LDA run on Ni3GeTe2, sheet finished: work function Φ = 4.56 eV
PET-OMat-S (machine-learned potential) run on InPbTi4 [Amm2, #38], 1 + 1 superlattice finished: Debye temperature from elastic wave velocities = 273.5 K
TASK run on AsGa4P2Sb [I-4, #82] (remark: doubtful) finished: CBM effective mass = 0.18 m_0
SevenNet-l3i5 (machine-learned potential) run on GeHfO3 [R3m, #160] finished: formation energy per atom = -2.49 eV/atom
LDA run on NiTa [Pmma, #51] (remark: doubtful: it includes the strain energy of another functional's geometry) finished: formation energy per atom = -0.17 eV/atom
PBEsol run on MgTiO3 (magnesium titanium trioxide) [Cmcm, #63] finished: CBM effective mass = 1.11 m_0
PBEsol+SOC run on As2MnP2Ru [P2/m, #10], 1 + 1 superlattice finished: magnetization M = 0.17 Bohr magnetons per atom
HSE06 run on AlK2RhS3Se [Cm, #8], 2 + 2 superlattice finished: CBM effective mass = 1.10 m_0
r2SCAN run on Si4TaV [P4/nmm, #129], 2 + 2 superlattice finished: crystal density = 7.018 g/cm^3, mean NN distance = 2.565 Å, a-axis length = 3.199 Å, length of lattice vector c = 15.92 Å, average distance from V to its 10 nearest neighbors = 2.581 Å, average distance from Ta to its 10 nearest neighbors = 2.682 Å
HSE06 run on At2Pb, sheet, two layers, parallel, At over a deeper At finished: calculated smallest direct gap = 2.541 eV
PBEsol run on LiMg2Y [P4/mmm, #123], 1 + 1 superlattice finished: DOS within ~0.4 eV of E_F = 0.841 states/eV per atom, modulus of rigidity (Hill average) = 17.10 GPa, Young's modulus (Voigt–Reuss–Hill average) = 43.79 GPa, Poisson's ratio (Voigt–Reuss–Hill average) = 0.281, polycrystalline P-wave velocity = 4.703 km s⁻¹, polycrystalline shear wave velocity = 2.598 km s⁻¹
LDA run on C4Cu2KRb [P4/mmm, #123], 1 + 1 superlattice finished: calculated band-gap energy = 2.03 eV